According to DFT-r2SCAN, NaOsF8 [P4/nmm] has a mean spins with what they induce (Os) of 1 μB.
At the DFT-r2SCAN level, K2MnRh2S6 [C2/m] shows a mean spins with what they induce (Mn) of 3 μB.